Calculated properties

r²SCAN run on TiCrN₂ (titanium chromium nitride) (P3̄m1), Mn substitutional on Cr (Mn_Cr) (site 1 of 2), site fraction 1/12 (remark: not the ground state) finished: mean density of states in a window of roughly ±0.4 eV centred on E_F = 0.305 states/eV per atom, spin polarization ratio near the Fermi energy = 4.55 %, net μ_spin per cell = 34.13 μB, largest atomic spin magnetic moment = 3.808 μB